Simulation summary

OFR2 predicts that Co₂ZrLaSi₂ (space group No. 164) (-3% biaxial strain parallel to (0001)) has an electronic DOS in a window of about ±0.2 eV centered on the Fermi energy of 0.898 states/eV per atom. MS-PBEl gives NbSi₃CGe₃ (space group No. 160) an electronic DOS in a window of about ±0.2 eV centered on the Fermi energy of 0.392 states/eV per atom.